First-principles data

Calculations on Cu2B2S2TeSe (C2) with PBEsol+D3(BJ) (remark: doubtful: it includes the strain energy of another functional's geometry) yield an excess enthalpy over a mechanical mixture of I212121 CuBSSe and I212121 CuBSTe of 8.429 meV per atom.